Simulation summary

hR3-calcium disilicide, neutral Si monovacancy (VSi), Si-rich chemical potentials, 48 atoms per supercell, biaxial ε∥ = -1.2% in (0001) | PBEsol | E_f 2.52 eV
Al2InP3 (#44), neutral P monovacancy (VP) (next to 3 Al and 1 In), 30 atoms per supercell, pure elements as reference | revPBE (remark: doubtful: it includes the strain energy of another functional's geometry) | E_f 3.54 eV
ordered In0.6Ga0.4As (#8), neutral Ga monovacancy (VGa) (site 2 of 2), 30 atoms per supercell, pure elements as reference | vdW-DF-cx (remark: doubtful: it includes the strain energy of another functional's geometry) | E_f 3.11 eV
moly disulfide (MoS2), neutral S monovacancy (VS) in a sheet, molybdenum-rich, 36 atoms/cell | MACE-MPA-0 (machine-learned potential) | E_f 1.17 eV
Bi2Sb4Te9, neutral Te vacancy (site 8 of 9) in a sheet, 30-atom cell, from the pure elements | r2SCAN | E_f 1.41 eV
Ga3O6Sc (#164), neutral O monovacancy (VO) (next to 4 Ga), 30 atoms per supercell, pure elements as reference | SevenNet-0 (machine-learned potential) | E_f 4.69 eV
Al2Pd (#225), neutral Al monovacancy (VAl), aluminum-rich, 48 atoms/cell | SevenNet-0 (machine-learned potential) | E_f 1.95 eV
HLuS (#129), neutral H monovacancy (VH), 24 atoms per supercell, pure elements as reference | PBE | E_f 1.12 eV
Si2TaTi (#187), neutral Ta monovacancy (VTa), 36 atoms per supercell, pure elements as reference | PBEsol (remark: doubtful) | E_f 2.10 eV
Ga2AlPAs2 (Imm2), neutral Ga-on-Al antisite, 30-atom cell, from the pure elements | PET-OMat-S (machine-learned potential) | E_f 0.36 eV
AuKS (#63), neutral S monovacancy (VS), 24 atoms per supercell, pure elements as reference | r2SCAN+D3(BJ)-ATM+SOC (remark: doubtful: it includes the strain energy of another functional's geometry) | E_f 2.65 eV
Cd2S3SeZn2 (#156), neutral S antisite on the Se site (SSe), 32 atoms per supercell, pure elements as reference | vdW-DF-cx (remark: doubtful: it includes the strain energy of another functional's geometry) | E_f -0.69 eV